First-principles data

Task: estimate the DFT (r2SCAN) result for Mg$_{3}$PdGa$_{3}$ in C2/m.
Answer: unscreened intraband plasma energy 5.06 eV, smallest principal Drude plasma energy ħω_p 3.67 eV, lowest plasmon frequency 13.41 eV, LSPR quality factor −ε′/ε″ (λ = 633 nm) 0.49, solar-weighted absorptance of an optically thick sample 28 % and daylight transmittance of a 10 nm film 16 %

Task: estimate the DFT (r2SCAN) result for Sr2Mg3AlSn4 in P-4m2.
Answer: unscreened intraband plasma energy 4.43 eV, smallest principal Drude plasma energy ħω_p 0.40 eV, lowest plasmon frequency 11.84 eV, solar-weighted absorptance of an optically thick sample 44 %, daylight transmittance of a 10 nm film 20 % and width of the energy range where the principal components of Re ε differ in sign 0.88 eV